First-principles data

Crystal, System, Theory, Remark, Result
ring fragment cyclo[C(CH₃)CH₂CH₂CH₂CH] on Al-terminated D0_23-ZrAl₃(110), -, detailed balance with unit sticking on rev-vdW-DF2, this method missed its lab check on binding energies, log10 of the desorption rate constant in s⁻¹ (200 °C) 8.8; log10 of the desorption rate constant in s⁻¹ (300 °C) 10.4; log10 of the desorption rate constant in s⁻¹ (400 °C) 11.5
amorphous gallium zinc oxide with an atomic Ga:Zn ratio of 2:1, "O atom (bonded to 2 Ga and 1 Zn; 2.12 Å from the defect) at interstitial H (charge +1; as a hydroxyl; nearest metals Zn at 2.4 Å, Ga at 2.4 Å, Ga at 2.5 Å, Zn at 2.6 Å and Ga at 2.7 Å)", HSE06 on r2SCAN geometries, such values missed their lab check; a learned potential made the glass, quadrupole coupling C_Q of ¹⁷O 4.87 MHz
amorphous In-Ga-Zn oxide (In:Ga:Zn = 1:3:6), "Ga atom (bonded to 4 O; 3.00 Å from the defect) at an O vacancy (charge +2; the missing O was bonded to 1 Ga and 2 Zn; nearest metals Zn at 2.3 Å, Zn at 2.4 Å, Ga at 2.5 Å, Zn at 2.9 Å and Ga at 3.0 Å)", r2SCAN, "not checked against measurements; a learned potential made the glass; without the cell's charged background, about 0.2 eV higher per unit of positive charge; with the core hole its sign may differ", initial-state Ga 1s binding-energy shift (relative to its element's mean in the defect-free film) -0.01 eV; initial-state Ga 1s binding-energy shift (relative to the same atom without the defect) 0.04 eV
freestanding (001)-oriented monoclinic Hf₀.₅Zr₀.₅O₂ (P21/c) thin film with a thickness of 2 cation layers, "interleaved Hf and Zr planes, top and bottom surfaces each with 2 H₂O adsorbed per 27 Å² cell", r2SCAN+rVV10, not checked against measurements, surface stress along the cell's 5.11 Å edge (positive if tensile) 0.21 N/m; surface stress perpendicular to the cell's 5.11 Å edge (positive if tensile) 1.26 N/m; magnitude of the shear surface stress along the cell's 5.11 Å edge 0.49 N/m
gallium phosphide, "Li-for-Ga substitution, μ_tot(q = -1) = 1 μB, μ_tot(q = -2) = 0 μB", HISS, "from an extrapolated curve; such barriers missed their lab check, and real ones can be far lower", Marcus capture barrier (electron capture at charge -1) 1.95 eV; classical capture barrier from the configuration-coordinate curves (hole capture at charge -2) 0.18 eV; Marcus capture barrier (hole capture at charge -2) 0.06 eV
a single Zr adatom at a close-packed step of V(110), -, transition-state theory on RPBE with PBEsol's prefactor, the same calculation in r2SCAN+rVV10 missed its lab check on barriers, rate per path of descending the step by a hop (25 °C) 1.6e-09 s⁻¹; rate per path of descending the step by a hop (100 °C) 2.7e-05 s⁻¹; rate per path of descending the step by a hop (250 °C) 1.9 s⁻¹; rate per path of descending the step by a hop (400 °C) 910 s⁻¹
zinc telluride, "interstitial H, μ_tot(q = +1) = 0 μB, μ_tot(q = 0) = 1 μB", HISS, one charge is never the lowest (negative U); such values missed their lab check, vertical photoionization energy (electron release from charge 0) 1.65 eV; vertical emission energy if radiative (hole capture at charge 0) 0.97 eV; vertical photoionization energy (hole release from charge +1) 2.59 eV
"Al/Au(111) (single adatom, 3% biaxial compression)", -, transition-state theory on RPBE with r2SCAN+rVV10's prefactor, "not checked against measurements; the prefactor is assumed, and may be tenfold off", rate per path of exchange with a surface atom (25 °C) 2.7e+10 s⁻¹; rate per path of exchange with a surface atom (100 °C) 7.2e+10 s⁻¹